DFT results

Within r2SCAN, Li<sub>5</sub>Zn<sub>2</sub>Ni<sub>3</sub>In<sub>5</sub>O<sub>15</sub> (C2, #5) is found to have an atomic volume of 10.2 Å3/atom.